| Compound | System | Functional | Remark | Energy of the segregated solute minus that of the solute on a substitutional site in bulk NiAl [eV] |
|---|---|---|---|---|
| Mn substituting for Ni at the Σ5 (210)[001] symmetric tilt grain boundary in NiAl with the CsCl structure | Ni-site substitution at the site of greatest compression, GB area per solute 0.73 nm² | DFT (r2SCAN) | not checked against measurements | -0.32 |